Within PET-OMAD-S (machine-learned potential), monoclinic Rb2ScSe4Y (space group P2/m, monoclinic) is found to have a shear modulus (Hill average) of 23.86 GPa, a Young's modulus (Hill average) of 59.64 GPa, a Poisson's ratio (Hill average) of 0.250, a longitudinal speed of sound in a polycrystal of 3.954 km/s, a transverse speed of sound in a polycrystal of 2.284 km/s and an elastic Debye temperature of 248.1 K.
Cu2HgIn2SeS4 (space group Cm) was studied in PET-OMAD-S (machine-learned potential), where its shear modulus (Hill average) equals 20.59 GPa, its Young's modulus (Hill average) equals 55.93 GPa, its highest zone-centre vibration of the computed cell equals 321.7 cm⁻¹, its energy of mixing from Cu2HgIn2S5 and Cu2HgIn2Se5 in the Cm structure equals 4.270 meV/atom, its Poisson's ratio (Hill average) equals 0.358 and its longitudinal speed of sound in a polycrystal equals 4.045 km/s.
tetragonal BaN2Ti (space group I-42d, tetragonal) was studied in SevenNet-0+D3(BJ) (machine-learned potential), where its shear modulus (Hill average) equals 26.88 GPa, its Young's modulus (Hill average) equals 73.51 GPa, its elastic constant C11 equals 175.4 GPa, its elastic constant C12 equals 70.04 GPa, its elastic constant C13 equals 81.76 GPa and its elastic constant C33 equals 84.32 GPa.
orthorhombic AlGaSe3 (space group Cmc21, orthorhombic) was studied in MACE-MPA-0+D3(BJ) (machine-learned potential), where its shear modulus (Hill average) equals 19.74 GPa, its Young's modulus (Hill average) equals 49.85 GPa and its Poisson's ratio (Hill average) equals 0.262.
Within DFT-PBEsol, SrPb3Te4 (space group Cmmm) is found to have a shear modulus (Hill average) of 23.23 GPa, a Young's modulus (Hill average) of 58.88 GPa, a Poisson's ratio (Hill average) of 0.267, a longitudinal speed of sound in a polycrystal of 3.146 km/s and a transverse speed of sound in a polycrystal of 1.773 km/s.
half-Heusler GePdZr (space group F-43m, cubic) was studied in PET-OMat-S (machine-learned potential), where its shear modulus (Hill average) equals 50.36 GPa, its Young's modulus (Hill average) equals 133.1 GPa, its elastic constant C11 equals 171.9 GPa, its elastic constant C12 equals 101.0 GPa, its elastic constant C44 equals 63.69 GPa and its Poisson's ratio (Hill average) equals 0.322.
cubic In2MgSr (space group Fm-3m, cubic) was studied in SevenNet-0 (machine-learned potential), where its shear modulus (Hill average) equals 1.53 GPa, its Young's modulus (Hill average) equals 4.53 GPa, its elastic constant C11 equals 38.94 GPa, its elastic constant C12 equals 32.16 GPa, its elastic constant C44 equals 0.84 GPa and its Poisson's ratio (Hill average) equals 0.478.
FeNiPd7 (space group Fmm2) was studied in EAM (force field), where its shear modulus (Hill average) equals 53.36 GPa, its Young's modulus (Hill average) equals 146.3 GPa, its highest zone-centre vibration of the computed cell equals 215.0 cm⁻¹, its energy of mixing from Fe2Pd7 and Ni2Pd7 in the Fmmm structure equals -1.402 meV/atom, its Poisson's ratio (Hill average) equals 0.371 and its longitudinal speed of sound in a polycrystal equals 4.812 km/s.